DFT results

Q: What does HSE06 give for Li4Sr4AsP3 [Pm, no. 6] (remark: doubtful: it includes the strain energy of another functional's geometry)?
A: The formation energy referenced to the Pnma phases of LiSrAs and LiSrP is 2.117 meV/atom.